Computed values

Task: estimate the HSE06 result for Te-site Y in free-standing 2H-MoTe2 single layer (remark: such sites, shapes and spins missed their lab check).
Answer: total spin magnetization for charge state +1 2 μB, nearest-neighbor Y–Mo distance in charge state +1 2.97 Å, net atomic charge of Y from Bader analysis, charge state +1 1.58 e, total spin magnetization for charge state 0 1 μB, nearest-neighbor Y–Mo distance in charge state 0 2.89 Å and net atomic charge of Y from Bader analysis, charge state 0 1.52 e

Task: estimate the HSE06 result for Re on W's site in free-standing monolayer WSSe (Janus 2H) (remark: such sites, shapes and spins missed their lab check).
Answer: total spin magnetization for charge state -1 0.0 μB, nearest-neighbor Re–S distance in charge state -1 2.33 Å and net atomic charge of Re from Bader analysis, charge state -1 0.80 e

Q: What does RPBE-D3(0) on r²SCAN+rVV10 geometries give for one Ne atom on free-standing monolayer 1H-MoS2 with O in place of one S of the upper face (at the transition state for passing through) (remark: bonds of the sheet break open; new bonds form within the sheet)?
A: The total spin magnetic moment is 2 μB.

Q: What does HSE06 give for an O vacancy decorated with NH near the interface of amorphous Al2O3 on amorphous In3GaZn2O8 (d_int = 0.4 Å (in a-In3GaZn2O8, from interface #1)) (remark: one site in one model)?
A: The net spin polarization N↑ − N↓ in charge state 0 is 0.00 μB.

Q: What does HSE06 give for freestanding 1T-PtS2 monolayer with one Bi adatom (remark: such sites, shapes and spins missed their lab check)?
A: The total spin magnetization for charge state +2 is 1 μB, the nearest-neighbor Bi–S distance in charge state +2 is 2.63 Å, the z(Bi) − z(outer atomic plane), charge state q = +2 is 2.04 Å, the net atomic charge of Bi from Bader analysis, charge state +2 is 1.10 e, the total spin magnetization for charge state +1 is 2 μB and the nearest-neighbor Bi–S distance in charge state +1 is 2.58 Å.

Task: estimate the HSE06 result for Bi on W's site in free-standing monolayer 2H-WSe2 (remark: may be a broken-symmetry spin state; such sites, shapes and spins missed their lab check).
Answer: total spin magnetization for charge state -1 0.0 μB

Q: What does HSE06 give for an O vacancy near the interface of orthorhombic Hf0.5Zr0.5O2(100) on amorphous SiO2 (z = 4.6 Å into a-SiO2 (z = 0 at interface 2), bonding neighbors: 2 Si) (remark: one site in one model)?
A: The net spin polarization N↑ − N↓ in charge state 0 is 0.00 μB and the d_min(Si–Si) across the vacancy, q = 0 is 2.46 Å.

Task: estimate the HSE06 result for a threefold-coordinated Si atom with one dangling bond and three C neighbours, near the interface between SiO2 and 4H-SiC(1-100) (site 0.4 Å into 4H-SiC from slab interface 2) (remark: one site in one model).
Answer: net spin polarization N↑ − N↓ in charge state +1 0.00 μB, shortest bond length of the Si atom, to O, charge state +1 1.761 Å and net atomic charge on the Si atom from IAO population analysis, charge state +1 1.27 e

Task: estimate the HSE06 result for Ga adatom on free-standing monolayer GaSe (remark: such sites, shapes and spins missed their lab check).
Answer: total spin magnetization for charge state +1 0.0 μB, total spin magnetization for charge state 0 1 μB and total spin magnetization for charge state -1 0.0 μB

Q: What does HSE06 give for defect complex of an oxygen vacancy and an added hydrogen atom near the a-Al2O3/a-InGa3Zn2O8 heterointerface (d_int = 1.1 Å (in a-InGa3Zn2O8, from interface #1)) (remark: one site in one model; the passivant doesn't stay bonded at the defect)?
A: The net spin polarization N↑ − N↓ in charge state +2 is 1 μB, the shortest bond length of the H atom, to O, charge state +2 is 0.961 Å, the net atomic charge on the H atom from IAO population analysis, charge state +2 is 0.39 e and the peak single-atom spin from Hirshfeld population analysis, on Ga, in the +2 charge state is 0.39 μB.

Q: What does RPBE-D3(0) on r²SCAN+rVV10 geometries give for Si/h-BN (one atom on a free-standing monolayer with a single N vacancy) (the relaxed defect's two sides differ, and one is called the upper, where it lands from above)?
A: The total spin magnetic moment is 1 μB.

Q: What does r²SCAN+rVV10 give for a single Ar atom on a pristine freestanding 1H-MoSe2 monolayer (at the transition state for permeation)?
A: The total spin magnetic moment is 0.00 μB.

Task: estimate the HSE06 result for substitutional Se on the S site in freestanding 1T-ZrS2 monolayer (remark: such sites, shapes and spins missed their lab check).
Answer: total spin magnetization for charge state +2 0.0 μB, nearest-neighbor Se–S distance in charge state +2 2.23 Å, net atomic charge of Se from Bader analysis, charge state +2 -0.36 e, total spin magnetization for charge state 0 0.0 μB, nearest-neighbor Se–Zr distance in charge state 0 2.70 Å and net atomic charge of Se from Bader analysis, charge state 0 -1.02 e

Q: What does HSE06 give for an O vacancy with added H and F near the interface of amorphous Al2O3 on amorphous InGaZn4O7 (d_int = 0.1 Å (in a-Al2O3, from interface #1)) (remark: one site in one model)?
A: The net spin polarization N↑ − N↓ in charge state +2 is 0.00 μB.

Task: estimate the HSE06 result for V_N near the Si3N4/Si(001) interface (z = 0.2 Å into a-Si3N4 (z = 0 at interface 2), bonding neighbors: 3 Si) (remark: one site in one model).
Answer: net spin polarization N↑ − N↓ in charge state -1 0.00 μB and d_min(Si–Si) across the vacancy, q = -1 2.44 Å

Task: estimate the HSE06 result for a regular Si-Si bond with added F near the interface of SiO2 on Si(001) (model 3) (1.6 Å into the Si from interface 1) (remark: one site in one model; the passivant doesn't stay bonded at the defect; the defect moves or rebonds away from this site).
Answer: net spin polarization N↑ − N↓ in charge state -1 0.00 μB, shortest bond length of the F atom, to Si, charge state -1 1.602 Å and net atomic charge on the F atom from IAO population analysis, charge state -1 -0.54 e

Q: What does HSE06 give for W on Ga's site with added H near the interface of amorphous HfO2 on amorphous InGa3Zn2O8 (1.5 Å into the amorphous InGa3Zn2O8 from interface 1) (remark: one site in one model)?
A: The net spin polarization N↑ − N↓ in charge state +1 is 1 μB and the peak single-atom spin from Hirshfeld population analysis, on W, in the +1 charge state is 0.75 μB.

Task: estimate the HSE06 result for near-interfacial V_O defect with one Se atom added, a-SiO2 on a-InGaZnO4, model #2 (d_int = 1.2 Å (in a-InGaZnO4, from interface #1)) (remark: one site in one model).
Answer: net spin polarization N↑ − N↓ in charge state 0 0.00 μB, shortest bond length of the Se atom, to Zn, charge state 0 2.302 Å and net atomic charge on the Se atom from IAO population analysis, charge state 0 -0.65 e

Q: What does HSE06 give for a Ga vacancy near the interface of Al2O3 on GaN(0001) (6.1 Å into the GaN from interface 1 (Ga-face (0001) GaN against Al2O3), site bonded to 4 N) (remark: one site in one model; the defect moves or rebonds away from this site)?
A: The net spin polarization N↑ − N↓ in charge state +4 is 1 μB, the d_min(N–N) across the vacancy, q = +4 is 1.42 Å and the peak single-atom spin from Hirshfeld population analysis, on N, in the +4 charge state is 0.42 μB.

Q: What does HSE06 give for an N dangling bond (backed by two Si) with Se in place of the N near the interface of SiO2 on Si3N4 (d_int = 6.0 Å (in a-Si3N4, from interface #2)) (remark: one site in one model)?
A: The net spin polarization N↑ − N↓ in charge state +2 is 0.00 μB, the shortest bond length of the Se atom, to N, charge state +2 is 1.925 Å and the net atomic charge on the Se atom from IAO population analysis, charge state +2 is 0.18 e.

Q: What does HSE06 give for defect complex of an oxygen vacancy and an added nitrogen atom near the a-Al2O3/a-InGaZnO4 heterointerface (d_int = 1.2 Å (in a-Al2O3, from interface #1)) (remark: one site in one model)?
A: The net spin polarization N↑ − N↓ in charge state +2 is 1 μB, the shortest bond length of the N atom, to O, charge state +2 is 1.308 Å, the net atomic charge on the N atom from IAO population analysis, charge state +2 is -0.34 e and the peak single-atom spin from Hirshfeld population analysis, on N, in the +2 charge state is 0.53 μB.

Q: What does HSE06 give for interstitial O inside the layer in free-standing monolayer BiOCl (remark: the same atoms are lower as another defect; such sites, shapes and spins missed their lab check)?
A: The total spin magnetization for charge state +2 is 0.0 μB, the total spin magnetization for charge state +1 is 1 μB, the total spin magnetization for charge state 0 is 0.0 μB and the total spin magnetization for charge state -1 is 1 μB.

Task: estimate the HSE06 result for substitutional defect P_Te in an unsupported GaTe sheet one monolayer thick (remark: such sites, shapes and spins missed their lab check).
Answer: total spin magnetization for charge state +1 0.0 μB, nearest-neighbor P–Ga distance in charge state +1 2.34 Å, net atomic charge of P from Bader analysis, charge state +1 -0.74 e, total spin magnetization for charge state 0 1 μB, nearest-neighbor P–Ga distance in charge state 0 2.36 Å and net atomic charge of P from Bader analysis, charge state 0 -0.76 e

Task: estimate the HSE06 result for Ge on Sn's site in free-standing monolayer 1T-SnS2 (remark: such sites, shapes and spins missed their lab check).
Answer: total spin magnetization for charge state 0 0.0 μB, nearest-neighbor Ge–S distance in charge state 0 2.44 Å, net atomic charge of Ge from Bader analysis, charge state 0 1.51 e, total spin magnetization for charge state -1 1 μB, nearest-neighbor Ge–S distance in charge state -1 2.55 Å and net atomic charge of Ge from Bader analysis, charge state -1 1.22 e

Q: What does HSE06 give for W on Mo's site beside an adatom of H in free-standing monolayer 2H-MoSe2 (remark: the same atoms are lower as another defect; such sites, shapes and spins missed their lab check)?
A: The total spin magnetization for charge state -1 is 0.0 μB, the nearest-neighbor W–Se distance in charge state -1 is 2.52 Å, the net atomic charge of W from Bader analysis, charge state -1 is 1.20 e, the nearest-neighbor H–Se distance in charge state -1 is 1.58 Å, the z(H) − z(outer atomic plane), charge state q = -1 is 1.17 Å and the net atomic charge of H from Bader analysis, charge state -1 is -0.16 e.

Q: What does HSE06 give for a near-interface O vacancy with incorporated F in the HfO2/Si(001) stack (0.3 Å into the amorphous HfO2 from interface 1, the upper (001) face of Si against HfO2) (remark: one site in one model)?
A: The net spin polarization N↑ − N↓ in charge state -1 is 0.00 μB, the shortest bond length of the F atom, to Si, charge state -1 is 1.642 Å and the net atomic charge on the F atom from IAO population analysis, charge state -1 is -0.53 e.

Task: estimate the rev-vdW-DF2 on r²SCAN+rVV10 geometries result for a single H atom on a freestanding 1H-WS2 monolayer with one S vacancy in the top surface (where it lands from above).
Answer: total spin magnetic moment 1 μB

Q: What does HSE06 give for V_O near the interface of m-HfO2 (001) over amorphous SiO2 (d = 0.7 Å from interface 1 into the monoclinic HfO2 layer, site with 2 Hf nearest neighbours) (remark: one site in one model)?
A: The net spin polarization N↑ − N↓ in charge state +2 is 0.00 μB and the d_min(Hf–Hf) across the vacancy, q = +2 is 4.09 Å.

Q: What does HSE06 give for V_O near the Al2O3/Si(001) interface (depth 5.4 Å in a-Al2O3 from interface 1, top Si(001) face/Al2O3, site bound to 4 Al) (remark: one site in one model)?
A: The net spin polarization N↑ − N↓ in charge state 0 is 0.00 μB and the d_min(Al–Al) across the vacancy, q = 0 is 2.70 Å.

Task: estimate the HSE06 result for defect complex of Al_In and H near the interface of amorphous HfO2 on amorphous In3GaZn2O8 (d_int = 1.5 Å (in a-In3GaZn2O8, from interface #1)) (remark: one site in one model; the passivant doesn't stay bonded at the defect).
Answer: net spin polarization N↑ − N↓ in charge state +3 0.00 μB

Q: What does HSE06 give for 4% biaxially tensile-strained free-standing ML 2H-MoS2 containing one Nb_Mo defect (remark: such sites, shapes and spins missed their lab check)?
A: The total spin magnetization for charge state -1 is 0.0 μB, the nearest-neighbor Nb–S distance in charge state -1 is 2.47 Å and the net atomic charge of Nb from Bader analysis, charge state -1 is 1.76 e.

Task: estimate the rev-vdW-DF2 on r²SCAN+rVV10 geometries result for one F atom on free-standing monolayer h-BN with a four-atom hole (one N and its three neighbours) whose 6 rim atoms are replaced by O (in the landing configuration).
Answer: total spin magnetic moment 1 μB